First-principles data

[r2SCAN meta-GGA] BePdSe2 (P-4m2): shear modulus = 25 GPa, Young's modulus = 68 GPa
[r2SCAN+rVV10] TiTa2S6 (P-31m, no. 162): formation energy = -1.31 eV/atom
[r2SCAN meta-GGA] V5SiC2 (I4/mcm, no. 140): density = 6.01 g/cm³, energy above competing phases = 16 meV/atom, cohesive energy = 6.02 eV/atom, states at Fermi level = 0.39 per eV per atom
[Boltzmann equation in r2SCAN+rVV10] ordered CdAs0.5P0.5 (P21/c, no. 14), temperature: 300: mean lattice thermal conductivity at 300 K by the Boltzmann equation in r2SCAN = 1.31 W/(m K), lattice thermal conductivity in its worst direction at 300 K by the Boltzmann equation in r2SCAN = 1.09 W/(m K), ratio of the best direction's lattice thermal conductivity to the worst's at 300 K by the Boltzmann equation in r2SCAN = 1.43, mean width of the phonons, as a share of their frequency, at 300 K by the Boltzmann equation in r2SCAN = 2.56 %, share of the lattice thermal conductivity that is tunnelling between modes at 300 K by the Boltzmann equation in r2SCAN = 9.78 %
[r2SCAN meta-GGA] ordered Ta1.5Nb1.5Sn (R32, no. 155): bulk modulus = 181 GPa
[r2SCAN+rVV10] Bi2SeS2 (Pnma): density = 7.14 g/cm³, energy above competing phases = 4 meV/atom, cohesive energy = 3.23 eV/atom
[r2SCAN meta-GGA] V6AlAs (F4132) (remark: the magnetic order is undecided): net magnetic moment = 0.07 μB/atom
[r2SCAN meta-GGA] IrPtP4 (Pbca, no. 61): net magnetic moment = 0.00 μB/atom
[r2SCAN meta-GGA] GaAl4As5 (I-4), (132) surface: surface energy = 0.83 J/m2
[r2SCAN meta-GGA] CaZn2In2 (2 1 3) (I4/mmm, no. 139): work function = 3.71 eV
[G0W0 from r2SCAN, with spin-orbit coupling where it matters, averaged at 300 K, over all directions] BaCaIn4As2P2 (P-3m1), start: r²SCAN, carriers: holes: mean hole mass by G0W0 = 0.17 mₑ
[r2SCAN meta-GGA] Sr3Mg2CdZn3Sb6 (P31m), (0001) surface: surface energy = 0.42 J/m2
[r2SCAN+rVV10] In4Bi3 (P21/m), (010) surface: surface energy = 0.51 J/m2
[r2SCAN with the coupling to phonons] ZrNbN (P4/mmm), spin-orbit: if heavy: Sommerfeld coefficient γ in r2SCAN, with any correction for spin-orbit coupling = 7.31 mJ/(mol K²)
[r2SCAN meta-GGA] Ge5Te6 (Cc, no. 9): volume = 34.0 Å³/atom
[PBE0] ilmenite-type LiTaO3 (R-3, no. 148): calculated band gap = 6.93 eV; vs experimental value: LiTaO3 (R3c): band gap 4.8 eV
[r2SCAN meta-GGA] BaY2Te3 (P-3m1, no. 164): contrast of the reflectance between polarisations at 555 nm = 3 points
[a learned potential, on a structure that the potential relaxed and DFT didn't] Li4Bi2O (Cmmm, no. 65): volume by a learned potential, on a structure that it relaxed and DFT didn't = 17.01 Å³ per atom, formation energy by a learned potential, on a structure that it relaxed and DFT didn't = -1.096 eV per atom, energy above rivals by a learned potential, on a structure that it relaxed and DFT didn't = 49 meV per atom
[G0W0 from r2SCAN, with spin-orbit coupling where it matters, at 300 K] c-Zr3N4, start: r²SCAN, carriers: electrons: density-of-states mass of the electrons by G0W0 = 0.68 mₑ
[HSE06 hybrid DFT] KNaHCl (R3m, no. 160): calculated least direct gap = 5.13 eV
[derived from displacements and Berry phases for the dielectric response (r2SCAN+U+rVV10)] CuBeF4 (P21/c, no. 14): lowest polar vibration = 105 cm⁻¹
[r2SCAN meta-GGA] Sc5HfIr12Al6 (P-3m1, no. 164): formation energy = -1.08 eV/atom
[optB86b-vdW] GeSbTe3 (R3m, no. 160): density = 6.42 g/cm³, energy above competing phases = 27 meV/atom, states at Fermi level = 0.59 per eV per atom
[r2SCAN meta-GGA] Dy5Mg24 (I-43m, no. 217): bulk modulus = 42 GPa